[GGA-PBEsol] α-cristobalite SiO2(101) with 4.9 single silanols per nm², band of the Si-O stretch of O bonded to Hf and Si (mixed with the Hf-O stretch of O bonded to Hf and Si; one mode per cell) at the reacting site before the step O-HfCl3* + H2Se → O-HfCl2(SeH)* + HCl (earlier: HfCl4 binds at O-H and loses Cl as HCl), 1.6 nm² cell (remark: such values missed their lab check in r2SCAN+rVV10): harmonic vibrational wavenumber ν̃ = 1008 cm⁻¹